{"formula": "ordered Mg0.5Zn0.5O (11-20) surface", "sg": "P3m1, No. 156", "case": "4.9 Å film", "xc": "PBEsol+D3(BJ)", "VBM depth below vacuum [eV]": 5.53}
{"formula": "HfO2", "case": "(100)-oriented film, about 7 Å thick", "xc": "PBE", "VBM depth below vacuum [eV]": 5.76}
{"formula": "CoMnTi2", "sg": "Fm-3m, No. 225", "case": "vanadium substitutional on Ti, 1 in 16", "xc": "PBEsol", "substitutional energy [eV]": 0.53}
{"formula": "ordered CuSe0.5Te0.5", "sg": "Pmm2, No. 25", "xc": "PBE+D3(BJ)", "theoretical electronic band gap [eV]": 0.00}
{"formula": "AuSn4", "sg": "C2/c, No. 15", "case": "As substitutional on Sn (AsSn), 1 in 24", "xc": "r²SCAN", "remark": "doubtful: this method may have relaxed the cell to another structure than the given one", "electronic density of states near the Fermi level (within about 0.4 eV) [states/eV per atom]": 0.389}
{"formula": "C2CrTi (11-20) surface", "sg": "R-3m, No. 166", "case": "7.3 Å film", "xc": "LDA", "remark": "doubtful", "workfunction [eV]": 4.70}
{"formula": "L12 Ag3In", "case": "neutral antisite Ag on the In sublattice (AgIn), 32-atom cell, In-rich", "xc": "LDA", "formation energy E_f [eV]": 0.16}
{"formula": "wurtzite BP", "sg": "P63mc", "case": "neutral H interstitial, 72-atom cell", "xc": "r²SCAN", "remark": "doubtful", "net μ_spin per cell [μB]": 1}
{"formula": "CHf4NS2", "sg": "P-3m1, No. 164", "case": "neutral B interstitial (B_i), 32-atom cell", "xc": "PBE", "electronic density of states near the Fermi level (within about 0.4 eV) [states/eV per atom]": 0.254}
{"formula": "NiAs-type CuSn", "case": "neutral antisite Sn on the Cu sublattice (SnCu), 32-atom cell", "xc": "r²SCAN", "average outward displacement of the defect's nearest neighbors [Å]": 0.178, "maximum displacement of a host atom from its unrelaxed position [Å]": 0.220}
{"formula": "N3Ta2Zr (10-10) surface", "sg": "P-62m, No. 189", "case": "4.6 Å film", "xc": "PET-OMAD-S (machine-learned potential)", "surface formation energy [J m-2]": 2.96}
{"formula": "Fe", "sg": "Fm-3m, No. 225", "case": "substitutional Cu impurity (CuFe), 1 in 27", "xc": "PBEsol", "remark": "doubtful", "electronic density of states near the Fermi level (within about 0.4 eV) [states/eV per atom]": 1.590}
{"formula": "AuPd", "sg": "R-3m, No. 166", "case": "Zn substitutional on Au (ZnAu), 1 in 16", "xc": "LDA", "substitutional energy [eV]": -1.10}
{"formula": "ScInGaAl2N5", "sg": "Cm", "xc": "PBEsol", "average bond length from In to its 4 closest atoms [Å]": 2.138, "average bond length from Sc to its 4 closest atoms [Å]": 2.068}
{"formula": "In5P2AsSb2", "sg": "Cm", "case": "neutral Sb-on-In antisite (next to 3 P and 1 Sb), 30-atom cell", "xc": "r²SCAN", "average outward displacement of the defect's nearest neighbors [Å]": 0.112, "maximum displacement of a host atom from its unrelaxed position [Å]": 0.176}
{"formula": "H2KP", "sg": "P2_1/m, No. 11", "xc": "r²SCAN", "atomic volume [Å³ per atom]": 20.3}
{"formula": "BaCa2O9Ta3", "sg": "P-3m1, No. 164", "xc": "SevenNet-l3i5 (machine-learned potential)", "atomic volume [Å³ per atom]": 13.4}
{"formula": "ordered GaTe0.5Se0.5", "sg": "Cm, No. 8", "xc": "PBE+D3(BJ)", "lattice parameter a [Å]": 16.70, "lattice constant b [Å]": 3.956, "lattice constant c [Å]": 10.10}
{"formula": "wurtzite AlAs (10-10) surface", "case": "6.9 Å film", "xc": "PET-OMAD-S (machine-learned potential)", "surface formation energy [J m-2]": 0.69}
{"formula": "AlN2Nb (11-20) surface", "sg": "R-3m, No. 166", "case": "4.3 Å film", "xc": "r²SCAN", "⟨d_NN⟩ [Å]": 2.026, "film thickness measured between the outermost atomic centers [Å]": 2.867, "shortest interatomic distance d_min [Å]": 1.950}
{"formula": "PtSn4", "sg": "Ccce", "case": "(001) surface, 13.1 Å film", "xc": "r²SCAN", "electronic density of states near the Fermi level (within about 0.2 eV) [states/eV per atom]": 0.450}
{"formula": "orthorhombic O3SrZr (001) surface", "sg": "Pnma, No. 62", "case": "8.6 Å film", "xc": "PBEsol", "⟨d_NN⟩ [Å]": 2.111, "film thickness measured between the outermost atomic centers [Å]": 7.566, "shortest interatomic distance d_min [Å]": 1.920}
{"formula": "SnGe7Se8", "sg": "Cm", "xc": "r2SCAN+rVV10", "lattice parameter a [Å]": 9.089, "lattice constant b [Å]": 7.682, "lattice constant c [Å]": 11.04}
{"formula": "Al2NiRu", "sg": "P4/mmm, No. 123", "xc": "PBEsol", "lowest q = 0 optical phonon frequency ν_opt (minus sign if imaginary) [1/cm]": 167.1}